PET-OMAD-S (machine-learned potential) gives MgAgLa4HgSn (space group Pmmm) (remark: doubtful: it relaxed to a cell whose proportions differ from the given one's by over 8%) an arithmetic mean of the Voigt and Reuss shear moduli of 14.95 GPa, a Young's modulus (Voigt–Reuss–Hill average) of 40.54 GPa, a highest Γ-point phonon frequency of the simulation cell of 193.9 cm-1, a ν_H of 0.356, a longitudinal sound velocity v_l (polycrystalline) of 3.004 km s⁻¹ and a polycrystalline transverse sound velocity of 1.422 km s⁻¹.

PET-MAD-S 1.6 (machine-learned potential) predicts that intermetallic PdAuSnBi (space group P3m1) has an arithmetic mean of the Voigt and Reuss shear moduli of 13.95 GPa, a Young's modulus (Voigt–Reuss–Hill average) of 39.50 GPa, a C11 of 89.65 GPa, a C12 of 70.57 GPa, a C13 of 65.18 GPa and a C33 of 123.6 GPa.

MACE-MPA-0 (machine-learned potential) gives intermetallic Ru₂Pt₂NiAl₅ (space group P4/mmm) an arithmetic mean of the Voigt and Reuss shear moduli of 81.69 GPa, a Young's modulus (Voigt–Reuss–Hill average) of 215.5 GPa, a C11 of 270.8 GPa, a C12 of 156.5 GPa, a C13 of 158.4 GPa and a C33 of 298.0 GPa.

PET-MAD-S 1.6 (machine-learned potential) gives intermetallic Hf₅TaRu₆ (space group Immm) an arithmetic mean of the Voigt and Reuss shear moduli of 81.38 GPa, a Young's modulus (Voigt–Reuss–Hill average) of 207.8 GPa, a ν_H of 0.277, a longitudinal sound velocity v_l (polycrystalline) of 4.367 km s⁻¹, a polycrystalline transverse sound velocity of 2.426 km s⁻¹ and a Debye temperature from elastic constants of 314.0 K.

EAM (force field) gives FeNi5Pt (space group Imm2) an arithmetic mean of the Voigt and Reuss shear moduli of 66.74 GPa, a Young's modulus (Voigt–Reuss–Hill average) of 178.3 GPa, a highest Γ-point phonon frequency of the simulation cell of 301.9 cm-1, a formation energy referenced to the Immm phases of FeNi₆ and FePt₆ of -64.47 meV per atom, a ν_H of 0.336 and a longitudinal sound velocity v_l (polycrystalline) of 4.868 km s⁻¹.

PBEsol predicts that Mg₂SeTe (space group P3m1) has an arithmetic mean of the Voigt and Reuss shear moduli of 12.58 GPa, a Young's modulus (Voigt–Reuss–Hill average) of 34.24 GPa, a C11 of 59.60 GPa, a C12 of 34.49 GPa, a C13 of 29.86 GPa and a C33 of 60.46 GPa.

PET-OMat-S (machine-learned potential) predicts that intermetallic Pt₃Pd₇ (space group C2/m) has an arithmetic mean of the Voigt and Reuss shear moduli of 44.93 GPa, a Young's modulus (Voigt–Reuss–Hill average) of 124.8 GPa, a ν_H of 0.389, a longitudinal sound velocity v_l (polycrystalline) of 4.138 km s⁻¹, a polycrystalline transverse sound velocity of 1.766 km s⁻¹ and a Debye temperature from elastic constants of 239.2 K.

MACE-MPA-0 (machine-learned potential) predicts that intermetallic MnPd₃Al₄ (space group P4/mmm) has an arithmetic mean of the Voigt and Reuss shear moduli of 40.87 GPa, a Young's modulus (Voigt–Reuss–Hill average) of 110.6 GPa, a C11 of 164.4 GPa, a C12 of 109.3 GPa, a C13 of 118.7 GPa and a C33 of 124.5 GPa.